Calculated properties

DD-PBE0 on HSE06 geometries run on argutite (germanium oxide), W atom occupying a Ge lattice site (WGe), charge +1, spin 1/2, about D2h symmetry, nucleus: Ge with 6 O at 1.87 to 1.94 Å, 3.47 Å from the atom with the most spin, mean of 4 alike (remark: the isotropic part lacks core polarization) finished: isotropic component of the germanium-73 hyperfine tensor = -11.4 MHz, ⁷³Ge dipolar hyperfine constant T (A∥ = a_iso + 2T) = -0.42 MHz